Formula	Space group	System	Method	Remark	Result
AlSc	Pm-3m	Si dissolved, rich limits from the elemental reference phases or the onset of spontaneous vacancy formation, neglecting secondary compound phases	RPBE on r2SCAN geometries	the same calculation in r2SCAN missed its lab check; this route is in doubt	equilibrium activation energy of diffusion by Al vacancies, from its most stable site (Sc-rich) 2.56 eV; equilibrium activation energy of diffusion by Al vacancies, from its most stable site (Al-rich) 3.43 eV
AlOs	Pm-3m	Fe dissolved, rich limits from the elemental reference phases or the onset of spontaneous vacancy formation, neglecting secondary compound phases	RPBE on r2SCAN geometries	the same calculation in r2SCAN missed its lab check	equilibrium activation energy of diffusion by Al vacancies, from its most stable site (Os-rich) 6.15 eV; equilibrium activation energy of diffusion by Al vacancies, from its most stable site (Al-rich) 8.21 eV